First-principles data

At the RPBE//r²SCAN+rVV10 level, hydroxylated α-Al2O3(1-102), with 4.1 terminal OH and 4.1 bridging OH per nm², after replacing 8.2 OH per nm² by Br (surface area of 1.22 nm² per cell) (remark: a rebuilt layer, which a real surface needn't reach; the starting surface has a lower form) shows a shift of the vacuum level from the unmodified surface (against the potential deep in the slab) of 1.80 eV.
At the HSE06//r²SCAN+rVV10 level, the initially bare TiO₂-terminated tetragonal SrTiO₃(001) surface with 2 F in place of each of 7.4 O per nm² (surface area of 1.21 nm² per cell) (remark: a rebuilt layer, which a real surface needn't reach; the slab may be too thin) shows a shift of the vacuum level from the unmodified surface (against the potential deep in the slab) of 0.08 eV.
At the rev-vdW-DF2//r²SCAN+rVV10 level, GaN(0001) with F at three quarters of a monolayer relative to top Ga, after HF adsorption of 5.7 per nm² (surface area of 1.05 nm² per cell) (remark: a rebuilt layer, which a real surface needn't reach; the polar slab has an unscreened field) shows a shift of the vacuum level from the unmodified surface (against the potential deep in the slab) of -0.57 eV.
At the r²SCAN+rVV10 level, F-terminated Si(111) (one F per top Si atom) with 5.2 F per nm² additionally adsorbed (surface area of 1.15 nm² per cell) (remark: a rebuilt layer, which a real surface needn't reach; this method missed its lab check on level shifts) shows a shift of the vacuum level from the unmodified surface (against the potential deep in the slab) of -0.24 eV.